{"compound": "Zn-Ti co-doped wurtzite AlN with 4.17% Zn and 4.17% Ti on the cation sites", "system": "0 GPa, Al44Zn2Ti2N48 quasirandom supercell, single configuration", "method": "r²SCAN+rVV10", "theoretical density [g/cm³]": 3.437, "effective polar phonon frequency perpendicular to the c axis [cm⁻¹]": 661, "ω_eff,∥ of the polar phonons (∥ c) [cm⁻¹]": 601}
{"compound": "the gas-phase dissociative ionization e⁻ + YCl3(SMe2) → YCl3⁺ + Me2S + 2 e⁻", "method": "ωB97M-V//ωB97X-D3(BJ)", "remark": "not checked against measurements", "thermodynamic threshold energy at 0 K [eV]": 11.86}
{"compound": "Ti-site-substituted CaTiO3 in the perovskite structure (4 Hf per 8 f.u.)", "system": "single quasirandom supercell, lattice fixed at its zero-stress parameters, P1 symmetry, a ≤ b ≤ c in pseudocubic notation, single-domain state at 0 K", "method": "r²SCAN+rVV10 with PBEsol's Born charges and ε∞", "remark": "this method missed its lab check; the cell is polar, so this may be a frozen ferroelectric's response; r2SCAN+rVV10 overestimates undoped CaTiO3's permittivity", "static relative permittivity εr (lowest principal value)": 35.3, "middle eigenvalue of the static dielectric tensor": 41.8, "largest principal zero-frequency dielectric constant": 52.2}
{"compound": "isolated Y atom on free-standing monolayer octahedral (1T) PtSe2 with one Pt site vacant", "method": "r²SCAN+rVV10", "remark": "this method missed its lab check; may not be converged; the atom pulls one of the sheet's from its place", "transition-state energy relative to the isolated atom, for passage through the sheet [eV]": -5.36, "saddle-point energy for Y permeation through the sheet, relative to bulk Y [eV]": -1.03, "energy at the through-sheet saddle point with respect to an adatom on the defect-free sheet [eV]": -0.78}
{"compound": "bare Mo(110) surface", "system": "ordered monolayer of the carboxylic acid C19H38O2 (R-COOH → RCOO* + ½ H2, R = octadecyl), packing density 4.77 molecules/nm², 1 per supercell", "method": "rev-vdW-DF2", "remark": "this kind of calculation missed its lab check; such changes were mostly too negative; a carboxylate has bent over, and binds through its carbon too", "work function difference (coated minus uncoated) [eV]": -0.89}
{"compound": "metathesis reaction Rh(CH2CHCH2)3 + SiCl4 → Rh(CH2CHCH2)2Cl + SiCl3CH2CHCH2 in the gas phase", "method": "ωB97X-D3(BJ)", "r(Rh–Cl) for the bond formed in the first product [Å]": 2.34, "Rh–Cl Mayer bond order in the first product (new bond)": 0.78, "q_Rh (Hirshfeld, product 1) [e]": 0.38, "d(Si–C) of the new bond in the second product [Å]": 1.85, "BO_Mayer(Si–C) of the new bond in product 2": 1.10, "Hirshfeld atomic charge of Si in the second reaction product [e]": 0.36}
{"compound": "baddeleyite-type HfO2", "system": "substitutional Nb impurity at the Hf site complexed with a substitutional C impurity at the O site, charge -1, at a 4-fold site of O, C1 symmetry, atom: the defect's C, with 1 Nb, 3 Hf and 4 O as neighbours", "method": "r2SCAN", "highest single-atom vibrational wavenumber with all other atoms frozen [cm⁻¹]": 859, "single-atom vibrational frequency along the axis of intermediate stiffness with all other atoms frozen [cm⁻¹]": 617, "lowest vibrational wavenumber from the single-atom partial Hessian (all other atoms frozen) [cm⁻¹]": 575}
{"compound": "electron-attachment-induced OH loss from gas-phase SnF2(OH)2 giving SnF2(OH)⁻", "method": "CCSD(T)//ωB97X-D3(BJ)", "remark": "not checked against measurements", "thermodynamic threshold energy at 0 K [eV]": 0.04}
{"compound": "wurtzite GaN", "system": "substitutional Na impurity at the Ga site, charge -1, spin 1/2, about Cs symmetry, nucleus: Ga with 4 N at 1.94 to 1.95 Å, 3.43 Å from the atom with the most spin", "method": "HSE06", "nuclear quadrupole coupling constant (NQCC) of gallium-69 [MHz]": 2.04, "quadrupolar asymmetry parameter ηQ": 0.85, "spin density integrated over the atom's Voronoi cell [electrons]": -0.002, "site-projected net spin of s character (PAW sphere) [electrons]": -0.001, "p-orbital spin population in the atom's PAW sphere [electrons]": -0.001}
{"compound": "single Sb atom on freestanding h-BN monolayer with a 21.8° tilt grain boundary of pentagon-heptagon (5-7) pairs containing B-B bonds", "method": "rev-vdW-DF2 on r²SCAN+rVV10 geometries", "remark": "not checked against measurements", "through-sheet diffusion barrier from above, starting at the landing site [eV]": 5.91, "permeation barrier through the sheet from the lower side, relative to the adsorption site where the atom lands [eV]": 5.91}
{"compound": "β-Si3N4", "space_group": "P63/m", "system": "Sn on Si's site, charge -1, spin 1/2, about Cs symmetry, nucleus: Si with 4 N at 1.71 to 1.73 Å, 5.88 Å from the atom with the most spin, mean of 2 alike", "method": "r²SCAN on HSE06 geometries", "remark": "this charge is never the stable one", "spin density integrated over the atom's Voronoi cell [electrons]": 0.002}
{"compound": "bare Cu(111)", "system": "reaction C6H13S* → C6H13* + S* at a full inhibitor layer of hexanethiol (bound by HexSH → C6H13S* + ½ H2; 6.1 per nm²), 1.48 nm² cell", "method": "rev-vdW-DF2//r²SCAN+rVV10", "remark": "r2SCAN+rVV10 missed its lab check on layers' densities and losses; the products may lie far above their lowest places", "ΔE_rxn (adsorbed products) [eV]": 1.31}